DFT results

VSb₃(PO₄)₆ in P1
functional: r2SCAN+U
electrons per atom (filled shells, V 3d): 3.0
band centre from the valence band top (filled shells, V 3d): -2.31 eV
electrons per atom (filled shells, Sb 5s): 0.7
band centre from the valence band top (filled shells, Sb 5s): -12.42 eV
electrons per atom (filled shells, Sb 5p): 1.1
band centre from the valence band top (filled shells, Sb 5p): -9.01 eV

NaAu2F7 in C2/c
functional: r²SCAN
electrons per atom (filled shells, Au 5d): 8.6
band centre from the valence band top (filled shells, Au 5d): -2.63 eV
electrons per atom (filled shells, F 2p): 5.6
band centre from the valence band top (filled shells, F 2p): -2.61 eV

LaZn₅Ga₇ in Imm2
functional: r²SCAN
electrons per atom (filled shells, Ga 4s): 1.3
band centre from the Fermi level (filled shells, Ga 4s): -6.17 eV
electrons per atom (filled shells, Ga 4p): 2.3
band centre from the Fermi level (filled shells, Ga 4p): -4.11 eV

Sr₂Pd₃Cu in R-3m
functional: r²SCAN
electrons per atom (filled shells, Pd 4d): 9.6
band centre from the Fermi level (filled shells, Pd 4d): -2.80 eV
electrons per atom (filled shells, Cu 3d): 9.8
band centre from the Fermi level (filled shells, Cu 3d): -2.60 eV

Y₂Ru₃Ga in P6₃/mmc
functional: r²SCAN
electrons per atom (filled shells, Y 4d): 2.1
band centre from the Fermi level (filled shells, Y 4d): -2.17 eV
electrons per atom (filled shells, Ru 4d): 7.3
band centre from the Fermi level (filled shells, Ru 4d): -2.33 eV
electrons per atom (filled shells, Ga 4s): 1.1
band centre from the Fermi level (filled shells, Ga 4s): -7.12 eV

Cs₂RbRhF₆ in Fm-3m
functional: r²SCAN
electrons per atom (filled shells, Cs 5p): 5.9
band centre from the valence band top (filled shells, Cs 5p): -7.46 eV
electrons per atom (filled shells, Rb 4p): 5.9
band centre from the valence band top (filled shells, Rb 4p): -9.68 eV
electrons per atom (filled shells, Rh 4d): 7.1
band centre from the valence band top (filled shells, Rh 4d): -1.73 eV

Cs₂SeBr₄Cl₂ in I4/mmm
functional: r2SCAN+rVV10
electrons per atom (filled shells, Cs 5p): 6.0
band centre from the valence band top (filled shells, Cs 5p): -6.42 eV
electrons per atom (filled shells, Se 4p): 3.1
electrons per atom (filled shells, Br 4p): 5.4
band centre from the valence band top (filled shells, Br 4p): -1.25 eV
electrons per atom (filled shells, Cl 3p): 5.4

ZnMnInS₄ in Imma
functional: r²SCAN
electrons per atom (filled shells, In 5p): 1.6
electrons per atom (filled shells, S 3p): 4.9
band centre from the Fermi level (filled shells, S 3p): -3.19 eV

C₁₆H₄F₁₀N₄ in P-1
functional: r2SCAN+rVV10
electrons per atom (filled shells, F 2p): 5.2
band centre from the valence band top (filled shells, F 2p): -5.60 eV

MgMn₂AuN in P4/mmm
functional: r²SCAN
electrons per atom (filled shells, Mn 3d): 5.5
band centre from the Fermi level (filled shells, Mn 3d): -3.53 eV
electrons per atom (filled shells, Au 5d): 9.8
band centre from the Fermi level (filled shells, Au 5d): -5.22 eV
electrons per atom (filled shells, N 2p): 4.6
band centre from the Fermi level (filled shells, N 2p): -5.27 eV

Mn₇GaN₂ in P4/mmm
functional: r²SCAN
electrons per atom (filled shells, N 2p): 4.4
band centre from the Fermi level (filled shells, N 2p): -6.56 eV

ZrBr₂Cl₂ in P2/c
functional: r2SCAN+rVV10
electrons per atom (filled shells, Zr 4d): 2.5
electrons per atom (filled shells, Br 4p): 5.3
band centre from the valence band top (filled shells, Br 4p): -1.05 eV
electrons per atom (filled shells, Cl 3p): 5.4
band centre from the valence band top (filled shells, Cl 3p): -2.52 eV

C₂H₁₀Ga₂Ge₄N₂O₁₂ in P-1
functional: r2SCAN+rVV10
electrons per atom (filled shells, Ga 4p): 0.8
band centre from the valence band top (filled shells, Ga 4p): -2.84 eV
electrons per atom (filled shells, Ge 4s): 0.5
band centre from the valence band top (filled shells, Ge 4s): -6.82 eV
electrons per atom (filled shells, Ge 4p): 1.0
band centre from the valence band top (filled shells, Ge 4p): -3.52 eV

BaAu₂Ga₂Sn in P-3m1
functional: r²SCAN
electrons per atom (filled shells, Ba 5p): 5.9
band centre from the Fermi level (filled shells, Ba 5p): -13.82 eV
electrons per atom (filled shells, Au 5d): 9.6
band centre from the Fermi level (filled shells, Au 5d): -4.97 eV
electrons per atom (filled shells, Ga 4s): 1.5
band centre from the Fermi level (filled shells, Ga 4s): -5.96 eV

Rb₃Y₂ScS₆ in C2/m
functional: r2SCAN+rVV10
electrons per atom (filled shells, Rb 4p): 6.0
band centre from the valence band top (filled shells, Rb 4p): -10.28 eV
electrons per atom (filled shells, Y 4d): 1.7
electrons per atom (filled shells, Sc 3d): 1.5
electrons per atom (filled shells, S 3p): 5.0
band centre from the valence band top (filled shells, S 3p): -1.52 eV

C9H14N3O10S3Sm in P-1
functional: r2SCAN+rVV10
electrons per atom (filled shells, N 2p): 3.6
band centre from the valence band top (filled shells, N 2p): -3.55 eV
electrons per atom (filled shells, H 1s): 0.5
band centre from the valence band top (filled shells, H 1s): -6.03 eV
electrons per atom (filled shells, Sm 5d): 1.1
band centre from the valence band top (filled shells, Sm 5d): -4.13 eV

CaMnBi₂ in P4/nmm
functional: r2SCAN+rVV10
electrons per atom (filled shells, Mn 3d): 5.5
band centre from the Fermi level (filled shells, Mn 3d): -3.83 eV
electrons per atom (filled shells, Bi 6s): 1.8
band centre from the Fermi level (filled shells, Bi 6s): -11.00 eV
electrons per atom (filled shells, Bi 6p): 4.1
band centre from the Fermi level (filled shells, Bi 6p): -2.58 eV

CaCeO₂Te in I4mm
functional: r²SCAN
electrons per atom (filled shells, Te 5s): 1.8
band centre from the valence band top (filled shells, Te 5s): -10.16 eV
electrons per atom (filled shells, Te 5p): 4.8
band centre from the valence band top (filled shells, Te 5p): -1.58 eV

NbNi₁₂Sb₃ in P4/mmm
functional: r²SCAN
electrons per atom (filled shells, Nb 4d): 4.3
band centre from the Fermi level (filled shells, Nb 4d): -3.76 eV
electrons per atom (filled shells, Ni 3d): 8.9
band centre from the Fermi level (filled shells, Ni 3d): -2.19 eV
electrons per atom (filled shells, Sb 5s): 1.6
band centre from the Fermi level (filled shells, Sb 5s): -11.12 eV

LaHfTaO₆ in P-31c
functional: r²SCAN
electrons per atom (filled shells, Ta 5d): 2.3
band centre from the valence band top (filled shells, Ta 5d): -3.35 eV
electrons per atom (filled shells, O 2p): 4.9
band centre from the valence band top (filled shells, O 2p): -1.82 eV

Mo2CoNi6 in C2/m
functional: r²SCAN
electrons per atom (filled shells, Mo 4d): 5.4
band centre from the Fermi level (filled shells, Mo 4d): -3.37 eV
electrons per atom (filled shells, Co 3d): 7.8
band centre from the Fermi level (filled shells, Co 3d): -2.51 eV
electrons per atom (filled shells, Ni 3d): 8.8
band centre from the Fermi level (filled shells, Ni 3d): -2.20 eV

Ca₂CeVO₆ in P2₁/c
functional: r2SCAN+U
electrons per atom (filled shells, O 2p): 5.0
band centre from the valence band top (filled shells, O 2p): -3.05 eV

SmAg₂In in Fm-3m
functional: r²SCAN
electrons per atom (filled shells, In 5p): 2.6
band centre from the Fermi level (filled shells, In 5p): -2.23 eV

Ba₂LaAlS₅ in Cmc2₁
functional: r2SCAN+rVV10
electrons per atom (filled shells, Ba 5p): 6.0
band centre from the valence band top (filled shells, Ba 5p): -11.53 eV
electrons per atom (filled shells, La 5d): 1.8
electrons per atom (filled shells, La 4f): 0.2
band centre from the valence band top (filled shells, La 4f): -0.80 eV
electrons per atom (filled shells, Al 3p): 1.7